{"formula": "K2Li4Cu9Si5", "sg": "P4/nmm", "xc": "r²SCAN", "energy of formation [eV per atom]": -0.15}